First-principles data

Y11Ag4In9 (No. 65); r²SCAN, with independent particles; film's extinction coefficient k at 365 nm: 2.72; film's refractive index n at 365 nm: 1.94
Tb2NiSi2 (No. 12); r²SCAN, with independent particles; film's extinction coefficient k at 365 nm: 2.26; film's refractive index n at 365 nm: 2.75
Heusler Cu2ZrAl; r²SCAN, with independent particles; film's extinction coefficient k at 365 nm: 2.10; film's refractive index n at 365 nm: 3.26
BaHgIn (No. 44); r²SCAN, with independent particles; film's extinction coefficient k at 365 nm: 2.94; film's refractive index n at 365 nm: 1.70
LiBaGe2 (Pnma); r²SCAN, with independent particles; film's extinction coefficient k at 365 nm: 2.12; film's refractive index n at 365 nm: 2.71
Heusler Co2FeGe (No. 225); r²SCAN, with independent particles; film's extinction coefficient k at 365 nm: 2.79; film's refractive index n at 365 nm: 2.45
Sr2VCl6 (No. 14); r²SCAN with the gap of HSE06, with independent particles; film's extinction coefficient k at 365 nm: 0.00; film's refractive index n at 365 nm: 1.78
Ho5PS4 (No. 87); r²SCAN, with independent particles; film's extinction coefficient k at 365 nm: 0.63; film's refractive index n at 365 nm: 2.02
cubic dititanium carbide; r²SCAN+rVV10, with independent particles; film's extinction coefficient k at 365 nm: 1.87; film's refractive index n at 365 nm: 2.94
Ba4Bi3O11 (No. 38); r²SCAN, with independent particles; film's extinction coefficient k at 365 nm: 0.52; film's refractive index n at 365 nm: 2.18
Sr2NiTaO6 (No. 87); r²SCAN, with independent particles; film's extinction coefficient k at 365 nm: 0.50; film's refractive index n at 365 nm: 2.22
Hf4N3 (No. 160); r²SCAN, with independent particles; film's extinction coefficient k at 365 nm: 1.80; film's refractive index n at 365 nm: 2.01
iron(III) niobate (No. 12); r²SCAN with the gap of HSE06, with independent particles; film's extinction coefficient k at 365 nm: 0.00; film's refractive index n at 365 nm: 2.44
cubic Ag2O (Pn-3m); r²SCAN with the gap of HSE06, with independent particles; film's extinction coefficient k at 365 nm: 0.16; film's refractive index n at 365 nm: 3.14
BaMn3Ti18O38 (No. 148); r²SCAN+U with the gap of HSE06, with independent particles; film's extinction coefficient k at 365 nm: 0.17; film's refractive index n at 365 nm: 2.62
Nd5ZnSe4 (No. 87); r²SCAN, with independent particles; film's extinction coefficient k at 365 nm: 0.98; film's refractive index n at 365 nm: 1.88
Ti4TaC4 (No. 87); r²SCAN, with independent particles; film's extinction coefficient k at 365 nm: 2.20; film's refractive index n at 365 nm: 2.88
Tm4PdTl (F-43m); r²SCAN, with independent particles; film's extinction coefficient k at 365 nm: 2.29; film's refractive index n at 365 nm: 1.80
La2TcFeSi2 (No. 115); r²SCAN, with independent particles; film's extinction coefficient k at 365 nm: 2.54; film's refractive index n at 365 nm: 2.53
strontium pyrotantalate (No. 63); r²SCAN with the gap of HSE06, with independent particles; film's extinction coefficient k at 365 nm: 0.00; film's refractive index n at 365 nm: 2.11
CaNb3O6 (No. 71); r²SCAN with the gap of HSE06, with independent particles; film's extinction coefficient k at 365 nm: 1.07; film's refractive index n at 365 nm: 2.26
Ca3Ru4Ge4 (No. 217); r²SCAN, with independent particles; film's extinction coefficient k at 365 nm: 2.05; film's refractive index n at 365 nm: 2.53
V12O29 (No. 12); r²SCAN, with independent particles; film's extinction coefficient k at 365 nm: 0.71; film's refractive index n at 365 nm: 2.78
Sc3AlC4 (Immm); r²SCAN, with independent particles; film's extinction coefficient k at 365 nm: 1.59; film's refractive index n at 365 nm: 2.21